First-principles data

amorphous SiO2 surface at a coverage of 4.1 OH per nm², C atom (in a molecule with no bond to the surface; bonded to 4 C) of intact adsorbed dicobalt hexacarbonyl tert-butylacetylene, surface concentration Γ = 0.69 nm⁻²; PBEsol ΔSCF on r2SCAN+rVV10 geometries (remark: its lab check passed, but had no case like this; one small patch, and a learned potential made the glass; the surface is metastable, as it has a lower form); binding energy E_b of the carbon 1s level with respect to the vacuum level of the surface without adsorbates (calibrated to one measured line) 290.41 eV